1. tetragonal Ta5Mn4Fe [P4/mmm, tetragonal]: PET-OMat-S (machine-learned potential) elastic constant C44 82.82 GPa, Poisson's ratio (Hill average) 0.305, longitudinal speed of sound in a polycrystal 5.116 km/s, transverse speed of sound in a polycrystal 2.709 km/s, elastic Debye temperature 371.0 K
2. tetragonal MnSn2 [I4/mcm, tetragonal], (110) in-plane biaxial strain of +1.2%: DFT (r2SCAN) density of states within about 0.2 eV of the Fermi level 0.594 states/eV per atom, spin polarisation near the Fermi level -34.07 %, largest spin moment on one atom 3.723 μB, energy relative to the unstrained cell 1.838 meV/atom, mean in-plane stress, positive in tension 1.228 GPa; vs experimental value: unstrained MnSn2 (tetragonal, I4/mcm): ordered moment 2.3 μB (for Mn, neutron diffraction)
3. tetragonal Li3PSe4 [I-42m, tetragonal]: vdW-DF3-opt1 elastic constant C13 27.35 GPa, elastic constant C33 31.30 GPa, elastic constant C44 16.08 GPa, Poisson's ratio (Hill average) 0.360, longitudinal speed of sound in a polycrystal 3.527 km/s, transverse speed of sound in a polycrystal 1.651 km/s
4. Mg3Sn4GeO8 [Pm]: DFT (LDA) (remark: doubtful: it includes the strain energy of another functional's geometry) formation energy -1.9 eV/atom
5. orthorhombic NiCN2 [Cmcm, orthorhombic]: DFT-PBEsol net magnetic moment 0.0 μB/atom
6. rhombohedral Ge2AlTaO6 [R3, rhombohedral]: rev-vdW-DF2 lattice constant a 5.004 Å, lattice constant c 19.69 Å, density 5.241 g/cm³, mean distance to the nearest neighbour 1.942 Å
7. monoclinic Fe5CoNi [Cm, monoclinic], (100) in-plane biaxial strain of -4.5%: DFT (LDA) density of states within about 0.2 eV of the Fermi level 1.227 states/eV per atom, spin polarisation near the Fermi level -42.22 %, largest spin moment on one atom 2.507 μB
8. cubic Ta3VMn4Co8 [Pm-3m, cubic]: rMS-RPBEl net magnetic moment 1.5 μB/atom
9. tetragonal Pd7Al [I4/mmm, tetragonal], (001) in-plane biaxial strain of +1.6%: DFT (r2SCAN) volume 15 Å³/atom
10. CsRb3Cd4O2S4 [P1]: SevenNet-l3i5 (machine-learned potential) shear modulus (Hill average) 11.71 GPa, Young's modulus (Hill average) 30.11 GPa, Poisson's ratio (Hill average) 0.285, longitudinal speed of sound in a polycrystal 2.981 km/s, transverse speed of sound in a polycrystal 1.635 km/s, elastic Debye temperature 180.8 K
11. orthorhombic Ga2TaPO8 [Cmmm, orthorhombic], at p = 6 GPa: GLLB-SC calculated smallest direct gap 3.843 eV
12. tetragonal Ge2Mg2STe3 [P4/mmm, tetragonal]: vdW-DF2 (remark: doubtful: so small a gap may close between the k-points) calculated band gap 0.1 eV
13. tetragonal Sr2Cu2ZnO2Se2 [I4/mmm, tetragonal]: GAM volume 18 Å³/atom
14. scotlandite (PbSO3), +2.4% shear, axes [010] and [100]: DFT (r2SCAN) hole mass (harmonic mean over directions) 2.358 m_e, energy relative to the unstrained cell 0.711 meV/atom, shear stress 0.657 GPa
15. monoclinic Cu2InAlO4 [P2/m, monoclinic]: PBEsol+D3(BJ) formation energy -1.6 eV/atom
16. trigonal MgHg3SeTe3 [P3m1, trigonal]: DFT (r2SCAN) elastic constant C44 10.89 GPa, Poisson's ratio (Hill average) 0.358, longitudinal speed of sound in a polycrystal 2.945 km/s, transverse speed of sound in a polycrystal 1.385 km/s, elastic Debye temperature 143.8 K
17. trigonal Pb5MgSe3Te3 [P3m1, trigonal], (11-20) in-plane biaxial strain of -4.5%: r²SCAN0 calculated smallest direct gap 1.452 eV
18. Fe2IrAl3 [P4/mmm]: PBEsol+SOC net magnetic moment 0.2 μB/atom
19. tetragonal FeCoNi2 [I4/mmm, tetragonal], (001) in-plane biaxial strain of +2.4%: PBEsol+DMFT largest lasting moment of a d shell in the paramagnet 2.403 μB, largest instantaneous moment of a d shell 2.680 μB
20. hexagonal TaNbB4 [P6/mmm, hexagonal]: DFT (r2SCAN) volume 9 Å³/atom
21. tetragonal Pd5Cu3 [P4/mmm, tetragonal]: DFT (r2SCAN) formation energy -0.1 eV/atom
22. tetragonal MoCoPt2 [P4/mmm, tetragonal]: WC density of states within about 0.2 eV of the Fermi level 1.392 states/eV per atom, mean Fermi velocity 2.622 10⁵ m/s, spin polarisation near the Fermi level 11.53 %, largest spin moment on one atom 0.625 μB
23. normal spinel MgAl2O4, uniaxially strained by +0.75% along [111]: hybrid DFT (HSE06) reflectance at 589 nm 5.819 %, refractive index at 589 nm 1.636, extinction coefficient at 589 nm 0.000, refractive index at 193 nm 1.792, extinction coefficient at 193 nm 0.000; vs experimental value: unstrained MgAl2O4 (spinel, Fd-3m): refractive index 1.715 (at 589 nm)
24. monoclinic Al3Te2Se2 [C2/m, monoclinic], (100) in-plane biaxial strain of +0.75%: r²SCAN+rVV10 density of states within about 0.2 eV of the Fermi level 0.217 states/eV per atom